First-principles data

We ran r2SCAN meta-GGA on the (100) tetragonal Ba17Hf18N36 surface (P4mm) and found that its surface energy is 1.12 J m⁻².